DFT results

r²SCAN gives Ca2Pd6P3 (P-62m) a net magnetic moment of 0.00 μB/atom.
r2SCAN+rVV10 predicts that the (1-10) face of Hg7PtIn32Se24 (P1) (remark: perhaps lowered by a distortion) has a surface energy of 0.44 J/m2.
an optimally tuned hybrid (PBE-based) gives Zn3P2S8 (I-4m2) a tuned share of exact exchange at short range of 32.9 % and a spread of the Wannier function that it's tuned on of 1.89 Å².
r²SCAN predicts that the (11-20) face of Cu2ZrSn (P63/mmc) (remark: on (11−20), next to Cu and Zr) has a barrier to splitting adsorbed CO2 in r2SCAN of 0.76 eV, an energy of CO2's fragments side by side in r2SCAN of -1.95 eV and a transition-state energy for splitting CO2 in r2SCAN of -1.09 eV.